First-principles data

Formula, Space group, System, measured, Method, Remark, Average electron effective mass [mₑ]
KNaSr2Cl6, R3, -, -, DFT-PBEsol, -, 0.43
CsAsF₄, C2, -, -, DFT-HSE06, -, 1.30
Rb6OSe2, P-3m1, -, -, DFT-HSE06, -, 0.30
CH₇N₇O₄, Pc, P = 1 GPa, -, EV93, doubtful, 6.09
W4Se5S3, Cm, -, -, GLLB-SC, doubtful, 0.53
SrCF, C2/m, -, -, DFT (LDA), -, 0.89
BeHg₂ZnTe₄, R3m, -, -, DFT-r2SCAN, -, 0.05
Bi₃SbS₃, P2₁/m, (100) plane strained biaxially by +1%, -, DFT-r2SCAN, -, 0.17
CdHfSi2O7, C2, -, -, optB86b-vdW, -, 0.50
C₄H₃FeO₄P, Cc, -, -, r2SCAN+rVV10, doubtful, 3.71
C₂₂F₁₄, P2₁/c, "biaxially strained by -3% in the (010) plane, cell otherwise fixed", -, DFT (LDA), -, 2.30
POF, P2₁, uniaxially strained by +2.4% along [001], -, GLLB-SC, -, 1.61
LaScO₃, P2/c, -, -, HISS, -, 1.17
γ-WO₃, -, +1.5% shear deformation between [010] and [001], "unstrained WO3 (P21/c): electron mass = 0.9 m_e (298 K, approximate value)", DFT-r2SCAN, -, 0.46
Rb₂TeO₄, I4/mmm, -, -, LMBJ, -, 1.07
CsRbBa2P2, P-4m2, -, -, DFT-PBEsol, -, 0.27
Ge₃Sn₂SiN₈, Pm, -, -, DFT (LDA), -, 0.25
C₃₈H₅₂N₂O₂, P-1, -, -, r2SCAN+D4, -, 2.05
CaMgPH, R-3m, -, -, DFT-HSE06, -, 0.49
ZrO2, P42/nmc, +2.25% shear strain between [001] and [110], -, WC, -, 0.76
8H-ZnS, P63mc, -, ZnS (phase not stated): electron mass = 0.28 m_e (300 K), N12, -, 0.20
Na₃SbO₄, I-43m, -, -, DFT-r2SCAN, -, 0.41
ScSbSe₃, -, two-dimensional structure, -, DFT-r2SCAN, -, 0.26
GaB₄As₃PSb, P1, P = 3 GPa, -, DFT-HSE06, doubtful, 0.29
Pb3HgSSe3, Cm, -, -, DFT (LDA), -, 0.27
MgHgCdS₃, P3m1, in the MgHgZnS₃ lattice, -, DFT (LDA), -, 0.12
C₂₂H₁₈N₄O₆S₂, P2₁/c, uniaxially strained by +1.5% along [100], -, rVV10, doubtful, 5.53
OsGa₂, Fddd, -, -, DFT-PBEsol, -, 2.03
Cd₂HgZnS₄, Pm, "biaxially strained by +3% in the (001) plane, cell otherwise fixed", -, DFT-r2SCAN, -, 0.12
InAlS₂Se, Cmc2₁, "biaxially strained by +3% in the (010) plane, cell otherwise fixed", -, r2SCAN+D3(BJ), -, 0.27
AgHg2InS4, Cm, -, -, TASK, -, 0.12
Sc2O3, Pbca, "+3.6% biaxial strain in the (100) plane, other dimensions held", -, DFT-PBEsol, -, 2.69